Computed values

formula  space group  theory  result
tetragonal Cu2SrO2  I41/amd, #141  r2SCAN meta-GGA  compliances at 0 K (S11 + S12) 10.6 1/TPa; compliances at 0 K (S13) -3.80 1/TPa; compliances at 0 K (S33) 7.56 1/TPa
wurtzite ZnS  P63mc  r2SCAN meta-GGA  compliances at 0 K (S11 + S12) 6.32 1/TPa; compliances at 0 K (S13) -1.84 1/TPa; compliances at 0 K (S33) 7.76 1/TPa
rhombohedral ordered Ga1.5Al0.5O3  R-3, #148  r2SCAN meta-GGA  compliances at 0 K (S11 + S12) 1.95 1/TPa; compliances at 0 K (S13) -0.63 1/TPa; compliances at 0 K (S33) 2.94 1/TPa
LiNbO3-type ZnTiO3  R3c  r2SCAN meta-GGA  compliances at 0 K (S11 + S12) 2.53 1/TPa; compliances at 0 K (S13) -1.12 1/TPa; compliances at 0 K (S33) 4.80 1/TPa
orthorhombic zinc germanium dinitride  Pna21, #33  r2SCAN meta-GGA  compliances at 0 K (S11) 3.68 1/TPa; compliances at 0 K (S22) 3.84 1/TPa; compliances at 0 K (S33) 2.96 1/TPa; compliances at 0 K (S12) -1.29 1/TPa; compliances at 0 K (S13) -0.52 1/TPa; compliances at 0 K (S23) -0.66 1/TPa
marcasite-type ruthenium diantimonide  -  r2SCAN meta-GGA  compliances at 0 K (S11) 5.03 1/TPa; compliances at 0 K (S22) 3.84 1/TPa; compliances at 0 K (S33) 5.62 1/TPa; compliances at 0 K (S12) -1.27 1/TPa; compliances at 0 K (S13) -1.71 1/TPa; compliances at 0 K (S23) -0.17 1/TPa
tetragonal GaInCu2Se4  I-4, #82  r2SCAN meta-GGA  compliances at 0 K (S11 + S12) 13.7 1/TPa; compliances at 0 K (S13) -8.40 1/TPa; compliances at 0 K (S33) 21.8 1/TPa
tetragonal Al2Ru2LaB  P4/mmm, #123  r2SCAN meta-GGA  compliances at 0 K (S11 + S12) 2.52 1/TPa; compliances at 0 K (S13) -0.58 1/TPa; compliances at 0 K (S33) 4.85 1/TPa
tetragonal Sn3Ba4O10  I4/mmm, #139  r2SCAN meta-GGA  compliances at 0 K (S11 + S12) 3.84 1/TPa; compliances at 0 K (S13) -1.31 1/TPa; compliances at 0 K (S33) 5.28 1/TPa
stannite copper cadmium germanium selenide  -  r2SCAN meta-GGA  compliances at 0 K (S11 + S12) 14.3 1/TPa; compliances at 0 K (S13) -9.52 1/TPa; compliances at 0 K (S33) 25.5 1/TPa
BaPd  Cmcm  r2SCAN meta-GGA  compliances at 0 K (S11) 25.4 1/TPa; compliances at 0 K (S22) 40.9 1/TPa; compliances at 0 K (S33) 33.2 1/TPa; compliances at 0 K (S12) -9.53 1/TPa; compliances at 0 K (S13) -6.83 1/TPa; compliances at 0 K (S23) -18.0 1/TPa
Ruddlesden–Popper Sr3Ti2O7  I4/mmm  r2SCAN meta-GGA  compliances at 0 K (S11 + S12) 3.31 1/TPa; compliances at 0 K (S13) -1.12 1/TPa; compliances at 0 K (S33) 4.56 1/TPa